DFT results

Formula & Space group & Case & Method & Remark & Hybrid-DFT (HSE06) adsorption energy for *F [eV] \\
\hline
monoclinic SrCa₃Hf₄O₁₂ & Pm & (100) slab & the study of adsorption in HSE06 (starting from r2SCAN's structures) & on one of two sides that nearly tie & 0.69 \\
K2NiF4-type Ba₂ZrO₄ & - & (100) slab & the study of adsorption in HSE06 (starting from r2SCAN's structures) & - & 0.34 \\